Calculated properties

HSE06 predicts that Sr2CaNbO6 in P21/c has a sizes of the largest moments within atomic spheres (O) of 0.26 μB.
r2SCAN+rVV10 shifted to the HSE06 gap gives C9H13N4NdO9 in P-1 a refractive index at long wavelengths of 1.79, an electronic permittivity of 3.19, a refractive index at 589 nm of 1.83, a birefringence at long wavelengths of 0.348, a birefringence at 589 nm of 0.395 and a Abbe number of 23.
r2SCAN gives LiGaSeS in Cc a quadrupole coupling size (Ga) of 2.38 MHz, a highest NQR line (Ga) of 1.26 MHz, a field gradient Vzz (Se) of -24.6 ×10²¹ V/m², a field gradient's asymmetry (Se) of 0.76, a field gradient Vzz (S) of -10.4 ×10²¹ V/m² and a field gradient's asymmetry (S) of 0.92.
HSE06 gives K3AsS3 in P213 a calculated band gap of 3.59 eV.
r2SCAN predicts that Co2Rh5Ir3 in C2/m has a mean Bader basin volume (Co) of 10.1 Å³, a mean Bader basin volume (Rh) of 13.8 Å³ and a mean Bader basin volume (Ir) of 15.0 Å³.
r2SCAN gives Tb3NS3 in Pnma an electrons per atom (filled shells, Tb 5d) of 1.7, a band centre from the valence band top (filled shells, Tb 5d) of -2.74 eV, an electrons per atom (filled shells, N 2p) of 4.1, a band centre from the valence band top (filled shells, N 2p) of -1.20 eV, an electrons per atom (filled shells, S 3p) of 4.8 and a band centre from the valence band top (filled shells, S 3p) of -2.22 eV.
r2SCAN gives Nd6N3S4Cl in Pnma a mean Bader basin volume (Nd) of 19.4 Å³, a mean Bader basin volume (N) of 18.4 Å³, a mean Bader basin volume (S) of 29.4 Å³ and a mean Bader basin volume (Cl) of 26.2 Å³.
r2SCAN gives KHS2O7 in P2_1/c an electron density of states mass of 0.66 m_e, an effective density of conduction states at 300 K of 1.4e+19 per cm³, a distance to the next conduction band of 0.56 eV, a hole mass of 43 m_e, a hole density of states mass of 20 m_e and an effective density of valence states at 300 K of 2.3e+21 per cm³.